DFT results

BaIrGe3 (barium iridium germanide) in No. 107, (001) surface plane | the study of adsorption in HSE06+D4 (starting from r2SCAN's structures) | C adsorption energy (HSE06+D4): 2.98 eV